First-principles data

Crystal & Symmetry & Theory & Remark & Result \\
\hline
C₂₈H₂₆CuN₄O₁₀ & P1̄ & r2SCAN+rVV10 & - & d_NN(H–O) 0.97 Å; d_NN(N–H) 1.01 Å; d_NN(H–C) 1.08 Å; d_NN(C–O) 1.22 Å; d_NN(N–C) 1.33 Å; nearest-neighbour C–C distance 1.38 Å \\
LaPdZn₄ & Pmma & r2SCAN meta-GGA & - & d_NN(Pd–Zn) 2.45 Å; d_NN(La–Pd) 2.81 Å \\
Ba2SrCaO4 & P2/m & HSE06 hybrid DFT & - & calculated E_g (direct) 3.75 eV; calculated band gap with SOC 3.70 eV \\
Ca₃N₆Th₂Zr & C2/m & r2SCAN meta-GGA & - & atomic volume 15.7 Å^3/atom \\
cubic double perovskite BiF₆KRb₂ & - & r2SCAN meta-GGA & - & average Bader volume of Rb 30.6 Å³; average Bader volume of K 17.7 Å³; average Bader volume of Bi 17.0 Å³; average Bader volume of F 19.4 Å³ \\
AgAsLaO & P4/nmm & r2SCAN meta-GGA & - & ε_2^inter(3 eV) 5.8; ε_2^inter(5 eV) 6.1 \\
Y3Bi2S & P-3m1 & r2SCAN+rVV10 & - & average Bader volume of Y 16.8 Å³; average Bader volume of Bi 42.2 Å³; average Bader volume of S 30.0 Å³ \\
Br₆InPbPu & P3̄1c & r2SCAN+rVV10 & - & spacing between the uppermost valence band and the next one of like spin 0.00 eV; separation of the valence-band edges of the two spin channels 0.41 eV \\
BaCaZnBi2 & Cmc21 & GW (G0W0 from HSE06) & - & calculated E_g (direct) 0.61 eV; quasiparticle residue at the top of the valence band 0.76; quasi-particle pole strength at the conduction band bottom 0.76 \\
CoLaO₆Se & P312 & r2SCAN+U & - & average Bader volume of La 18.9 Å³; average Bader volume of Co 7.2 Å³; average Bader volume of Se 6.3 Å³; average Bader volume of O 12.7 Å³ \\
F₆OsRbTl & P312 & HSE06 hybrid DFT & - & calculated E_g (direct) 2.24 eV \\
Ge₂La₃PdSn₃ & P6̄2m & r2SCAN meta-GGA & - & electron occupation of the 5s subshell per tin atom 1.4; DOS-weighted average of E − E_F over occupied Sn 5s states -7.34 eV; electron occupation of the 5p subshell per tin atom 2.5; DOS-weighted average of E − E_F over occupied Sn 5p states -2.98 eV; electron occupation of the 4s subshell per germanium atom 1.4; DOS-weighted average of E − E_F over occupied Ge 4s states -8.33 eV \\
AlCrMn & I4mm & r2SCAN meta-GGA & - & atomic volume 14.1 Å^3/atom \\
AlBa₄NbO₈ & Cmmm & r2SCAN meta-GGA & - & ΔE_hull 20 meV atom⁻¹; E_coh 6.05 eV per atom; crystallographic density D_x 6.18 g/cm^3 \\
Ga₂Mn & P4/mmm & r2SCAN meta-GGA & - & electron occupation of the 3d subshell per manganese atom 5.9; DOS-weighted average of E − E_F over occupied Mn 3d states -2.21 eV; electron occupation of the 4s subshell per gallium atom 1.1; DOS-weighted average of E − E_F over occupied Ga 4s states -6.74 eV; electron occupation of the 4p subshell per gallium atom 2.1; DOS-weighted average of E − E_F over occupied Ga 4p states -3.60 eV \\
Sc6CoZn5 & Cmmm & r2SCAN meta-GGA & - & net magnetization 0.00 μ_B/atom \\
BiCa & C2/m & r2SCAN+rVV10 & - & Ca 3d partial density of states at the Fermi level per eV per Ca atom 0.12; Bi 6s partial density of states at the Fermi level per eV per Bi atom 0.010; Bi 6p partial density of states at the Fermi level per eV per Bi atom 0.25 \\
CuIn₂Ni₅ & Pbam & r2SCAN meta-GGA & - & electron occupation of the 5p subshell per indium atom 2.5; DOS-weighted average of E − E_F over occupied In 5p states -4.00 eV \\
AcSnRuO6 & P-31c & HSE06 hybrid DFT & - & calculated E_g (direct) 2.85 eV \\
AlGa₂La₈ & Immm & r2SCAN meta-GGA & - & abs. cross section per particle volume (small sphere in water, 400–700 nm) 15 μm²/μm³; abs. cross section per particle volume (small sphere in water, 700–1350 nm) 3.6 μm²/μm³ \\
CuGa₅IrLa & Imm2 & r2SCAN meta-GGA & - & plasma frequency ω_p 4.36 eV; root-mean-square Fermi velocity 6.20 ×10⁵ m/s; ρλ 16.9 ×10⁻¹⁶ Ω m²; min. plasma freq. 3.73 eV; Drude plasma energy (maximum over directions) 4.72 eV; ρ_0λ along the best axis 13.5 ×10⁻¹⁶ Ω m² \\
PdSnY & Pnma & r2SCAN meta-GGA & - & average Bader volume of Y 16.2 Å³; average Bader volume of Pd 24.4 Å³; average Bader volume of Sn 25.5 Å³ \\
ordered LaZr₀.₅Ti₀.₅Ir & Ibam & r2SCAN meta-GGA & - & R at λ = 450 nm 46 %; R at λ = 550 nm 45 %; R at λ = 633 nm 49 %; R at λ = 650 nm 50 % \\
C₅Hf₄Nb & R3̄m & r2SCAN meta-GGA & - & Hf 5d partial density of states at the Fermi level per eV per Hf atom 0.14; Nb 4d partial density of states at the Fermi level per eV per Nb atom 0.70; C 2p partial density of states at the Fermi level per eV per C atom 0.16 \\
Ca₂O₆VW & P2₁/c & HSE06 hybrid DFT & - & calculated E_g (direct) 1.49 eV; calculated band gap with SOC 1.20 eV \\
Ti4As3 & I-43d & r2SCAN meta-GGA & - & wavelength of the dip in reflectivity 410 nm; dip reflectance 38 % \\
Pr2Ga & Pnma & r2SCAN meta-GGA & - & CIELAB lightness L* 80; redness (a*) -1; CIE 1976 b* coordinate 0.00; CIE 1976 a,b chroma 1 \\
ordered ScMg₀.₂₅Zn₀.₇₅ & R3̄m & r2SCAN meta-GGA & - & unscreened free-carrier plasma energy ħω_p 3.34 eV; ħω of the lowest plasmon 12.92 eV; solar-weighted absorptance of an optically thick sample 47 %; visible light transmission (VLT) through a 10 nm film 27 %; hyperbolic window width 0.00 eV; mean ε2 over 800–2500 nm (interband only, no Drude term) 15 \\
Br₆GeMgNa₂ & R3 & r2SCAN+rVV10 & - & d_NN(Mg–Br) 2.63 Å; d_NN(Ge–Br) 2.73 Å; d_NN(Na–Br) 2.86 Å \\
Cs6Au3HBr2 & C2/m & r2SCAN+rVV10 & - & electron occupation of the 5p subshell per cesium atom 6.0; DOS-weighted average of E − E_VBM over occupied Cs 5p states -8.07 eV; electron occupation of the 5d subshell per gold atom 10; DOS-weighted average of E − E_VBM over occupied Au 5d states -1.78 eV; electron occupation of the 1s subshell per hydrogen atom 1.6; DOS-weighted average of E − E_VBM over occupied H 1s states -0.10 eV \\
Ta4NbMo3 & Pmmm & r2SCAN meta-GGA & metallic, and in good metals electrons carry most of the heat & K/μ 3.96; longitudinal wave speed c_L 4.70 km/s; transverse elastic wave velocity v_t 2.05 km/s; v_m 2.31 km/s; θ_D 268 K; κ_ph,min 0.74 W/(m·K) \\
C5H9NO3S & P-1 & r2SCAN+rVV10 & - & ΔE_hull 286 meV atom⁻¹; E_coh 4.31 eV per atom; crystallographic density D_x 1.53 g/cm^3 \\